DFT results

We ran DFT-r2SCAN on tetragonal Pb4CdS3Se2 (space group I4mm) and found that its calculated Eg^dir is 0.887 eV.

When orthorhombic ordered Sc0.8In0.2N (space group Immm) is calculated with DFT-PBEsol, the electron effective mass is 0.29 m0.

We ran DFT-PBEsol on trigonal SiGe4C (space group P3m1) and found that its bulk modulus B0 is 88 GPa.

We ran TM on hexagonal GeC (space group P-6m2) (-3% (0001) biaxial strain) and found that its E_strain is 34.99 meV/atom and its mean in-plane normal stress in the tension-positive convention is -15.94 GPa.

When Mg2Si2P3As (space group C2) is calculated with DFT-HSE06, the calculated energy gap is 1.95 eV.

We ran DFT-r2SCAN on Ti6AgSn (space group P-6m2) (remark: doubtful) and found that its phonon contribution to the basal-plane electrical resistivity at 300 K is 111.0 micro-ohm cm, its c-axis resistivity due to electron-phonon scattering at 300 K is 186.7 micro-ohm cm, its electron-phonon coupling strength λ is 0.371 and its electron mean free path at 300 K is 2.149 nm.

We ran r²SCAN+D3(BJ) on rhombohedral indium aluminum sulfide (InAlS3) (space group R3m) and found that its enthalpy of formation is -1.04 eV atom⁻¹.

When Ti3Ir2NiZnAl2 (space group Amm2) is calculated with DFT-r2SCAN, the density of states within about 0.2 eV of the Fermi energy is 0.537 states/eV per atom.